First-principles data

An I atom (bonded to Hf, and to Al of the surface; one of 3 alike) of intact adsorbed HfI4 on clean α-Al2O3(0001) (adsorbate coverage of 0.73 per nm²) was studied in r2SCAN on r2SCAN+rVV10 geometries (remark: at best metastable, as a reacted form is lower), where its ground-state QTAIM charge of I equals -0.64 e, its Bader charge on core-ionised I, counting the hole's positive charge equals 0.04 e, its screening electrons gained by the adsorbate with the core hole (Bader count, which overstates charge transfer) equals 0.19 and its spread of the I 3d5/2 initial-state shifts across like atoms (highest minus lowest) equals 0.36 eV.